With r2SCAN molecular dynamics, we obtain for one impact of a neutral 25 eV Ar atom on Si(111), with one Cl on each top Si atom (incident along the normal, on a line that passes 1.72 Å from Cl 2.1 Å above the top and 1.72 Å from Si at the top, slab at 0 K, depths below the host's highest atom, negative above it) (remark: one trajectory, not a mean) a distance from the impinging particle to its closest neighbor after 1.2 fs of simulation time of 3.69 Å, a distance from the impinging particle to its closest neighbor after 7.1 fs of simulation time of 3.13 Å, a distance from the impinging particle to its closest neighbor after 13 fs of simulation time of 2.62 Å, a distance from the impinging particle to its closest neighbor after 19.1 fs of simulation time of 2.21 Å, a distance from the impinging particle to its closest neighbor after 25.7 fs of simulation time of 2.03 Å and a distance from the impinging particle to its closest neighbor after 32.9 fs of simulation time of 2.26 Å.
With r2SCAN molecular dynamics, we obtain for one impact of a neutral 25 eV Cl atom on pristine Mo(110) (incidence: normal, aim offset: 0.1 Å from the highest Mo, impact parameters: 0.10 Å (Mo, top) and 1.47 Å (Mo, 2.1 Å below top), slab: 0 K, depth origin: highest host atom (negative = above)) (remark: one trajectory, not a mean) a distance from the impinging particle to its closest neighbor after 0.7 fs of simulation time of 3.51 Å, a distance from the impinging particle to its closest neighbor after 5.9 fs of simulation time of 2.88 Å, a distance from the impinging particle to its closest neighbor after 11 fs of simulation time of 2.24 Å, a distance from the impinging particle to its closest neighbor after 16.2 fs of simulation time of 1.62 Å, a distance from the impinging particle to its closest neighbor after 20.4 fs of simulation time of 1.42 Å and a distance from the impinging particle to its closest neighbor after 28.6 fs of simulation time of 2.20 Å.
With r2SCAN molecular dynamics, we obtain for one impact of a neutral 35 eV Ar atom on single layer of WSe2 (normal incidence, aimed 0.1 Å from the center of the widest gap in the top layer, impact parameters 1.81 and 1.94 Å to two top-layer Se atoms, slab temperature 0 K, depth measured from the topmost host atom (negative above it)) (remark: one trajectory, not a mean) a distance from the impinging particle to its closest neighbor after 1 fs of simulation time of 3.87 Å, a distance from the impinging particle to its closest neighbor after 6 fs of simulation time of 3.31 Å, a distance from the impinging particle to its closest neighbor after 11 fs of simulation time of 2.79 Å, a distance from the impinging particle to its closest neighbor after 16.2 fs of simulation time of 2.34 Å, a distance from the impinging particle to its closest neighbor after 21.7 fs of simulation time of 2.03 Å and a distance from the impinging particle to its closest neighbor after 22.9 fs of simulation time of 1.99 Å.
With r2SCAN molecular dynamics, we obtain for one impact of a neutral 50 eV Ar atom on hydroxylated monoclinic HfO2(-111), with 2.3 terminal OH, 2.3 bridging OH and 2.3 H2O per nm² (incident along the normal, on a line that passes 1.16 Å from H 0.2 Å above the top and 1.18 Å from O 0.3 Å below the top, slab at 0 K, depths below the host's highest atom, negative above it) (remark: one trajectory, not a mean) a distance from the impinging particle to its closest neighbor after 28 fs of simulation time of 2.05 Å, a distance from the impinging particle to its closest neighbor after 34.3 fs of simulation time of 1.91 Å, a distance from the impinging particle to its closest neighbor after 43.5 fs of simulation time of 1.69 Å, a distance from the impinging particle to its closest neighbor after 68.4 fs of simulation time of 2.15 Å, a distance from the impinging particle to its closest neighbor after 108.6 fs of simulation time of 2.86 Å and a distance from the impinging particle to its closest neighbor after 137.6 fs of simulation time of 2.72 Å.
Calculations on one impact of a neutral 25 eV Ar atom on bare Al(100) (incident along the normal, aimed at a point 0.1 Å from the highest Al atom, on a line that passes 0.10 Å from Al at the top and 1.90 Å from Al 2.1 Å below the top, slab at 0 K, depths below the host's highest atom, negative above it) with r2SCAN molecular dynamics (remark: one trajectory, not a mean) yield a distance from the impinging particle to its closest neighbor after 1.2 fs of simulation time of 3.87 Å, a distance from the impinging particle to its closest neighbor after 7.1 fs of simulation time of 3.22 Å, a distance from the impinging particle to its closest neighbor after 13 fs of simulation time of 2.58 Å, a distance from the impinging particle to its closest neighbor after 19.1 fs of simulation time of 1.95 Å, a distance from the impinging particle to its closest neighbor after 26 fs of simulation time of 1.51 Å and a distance from the impinging particle to its closest neighbor after 27.5 fs of simulation time of 1.53 Å.
With r2SCAN molecular dynamics, we obtain for one impact of a neutral 5 eV Cl atom on NH2- and NH-containing a-Si3N4 in a rearranged atomic configuration (along the surface normal, aiming point 0.1 Å from the uppermost Si atom, trajectory missing H 0.7 Å above the top by 0.60 Å and N at the top by 0.66 Å, 0 K slab, depth d > 0 below the host's highest atom, d < 0 above it) (remark: one trajectory, not a mean; a learned potential made the glass) a distance from the impinging particle to its closest neighbor after 1.3 fs of simulation time of 2.99 Å, a distance from the impinging particle to its closest neighbor after 13.3 fs of simulation time of 2.23 Å, a distance from the impinging particle to its closest neighbor after 25.3 fs of simulation time of 1.54 Å, a distance from the impinging particle to its closest neighbor after 39.2 fs of simulation time of 2.08 Å, a distance from the impinging particle to its closest neighbor after 58.4 fs of simulation time of 2.20 Å and a distance from the impinging particle to its closest neighbor after 80.2 fs of simulation time of 2.29 Å.
Calculations on one impact of a neutral 25 eV He atom on pristine W(100) (normal incidence, impact parameters 1.21 and 1.58 Å to two top-layer W atoms, slab at 0 K, depth measured from the topmost host atom, positive inward) with r2SCAN molecular dynamics (remark: one trajectory, not a mean) yield a distance from the impinging particle to its closest neighbor after 0.4 fs of simulation time of 3.49 Å, a distance from the impinging particle to its closest neighbor after 2.3 fs of simulation time of 2.89 Å, a distance from the impinging particle to its closest neighbor after 4.1 fs of simulation time of 2.31 Å, a distance from the impinging particle to its closest neighbor after 6 fs of simulation time of 1.79 Å, a distance from the impinging particle to its closest neighbor after 8 fs of simulation time of 1.39 Å and a distance from the impinging particle to its closest neighbor after 10.3 fs of simulation time of 1.35 Å.
With r2SCAN molecular dynamics, we obtain for one impact of a neutral 50 eV Ar atom on (101) face of α-cristobalite SiO2, hydroxylated with 4.9 single silanols per nm², then loaded with 2.5 HCl per nm² (incident along the normal, on a line that passes 1.64 Å from O 0.3 Å below the top and 1.97 Å from H at the top, slab at 0 K, depths below the host's highest atom, negative above it) (remark: one trajectory, not a mean) a distance from the impinging particle to its closest neighbor after 0.8 fs of simulation time of 3.30 Å, a distance from the impinging particle to its closest neighbor after 5 fs of simulation time of 2.98 Å, a distance from the impinging particle to its closest neighbor after 9.2 fs of simulation time of 2.79 Å, a distance from the impinging particle to its closest neighbor after 13.4 fs of simulation time of 2.74 Å, a distance from the impinging particle to its closest neighbor after 17.6 fs of simulation time of 2.37 Å and a distance from the impinging particle to its closest neighbor after 21.8 fs of simulation time of 2.00 Å.